First-principles data

compound & system & theory & remark & result \\
\hline
m-ZrO₂ & substitutional Cl impurity at the O site next to a substitutional Mg impurity at the Zr site, charge -2, spin 1/2, on the O site with 3 Zr at a mean 2.09 Å, about C1 symmetry, nucleus: Zr with 7 O at 2.07 to 2.27 Å, 3.18 Å from the atom with the most spin & r²SCAN on HSE06 geometries & - & Voronoi spin population of the atom 0.172 electrons \\
densified a-SiO₂ with one extra In atom & Fermi level at the middle of the band gap & r²SCAN+rVV10 on r²SCAN geometries & not checked against measurements; the glass is a bond-switching model & lowest-energy charge state 1 e \\